DFT results

crystal; symmetry; method; remark; Pugh's ratio B/G; P-wave velocity VP [km s⁻¹]; transverse sound velocity [km s⁻¹]; Debye sound velocity vD [km s⁻¹]; T_Debye [K]; κL,min [W m-1 K-1]
SrGeO3; P21/c; DFT (r2SCAN); -; 1.97; 4.47; 2.46; 2.74; 326; 0.83
GaPdEr; Pnma; DFT (r2SCAN); metallic, and in good metals electrons carry most of the heat; 3.88; 3.83; 1.68; 1.89; 211; 0.56
C16H12CdN2O8; P2/c; r²SCAN+rVV10; -; 2.58; 3.87; 1.95; 2.19; 298; 0.90
La2Pd5Cu2; P4/mmm; DFT (r2SCAN); metallic, and in good metals electrons carry most of the heat; 4.46; 3.97; 1.65; 1.87; 211; 0.58